First-principles data

revPBE gives TiMo2RuC2 in Imm2 a DOS near EF (about ±0.4 eV) of 0.559 states/eV per atom.

MACE-MPA-0 (machine-learned potential) gives BaEuCoAgAs₂ in Pmm2 (superlattice period 1 + 1) a cell volume per atom of 24.8 A^3/atom.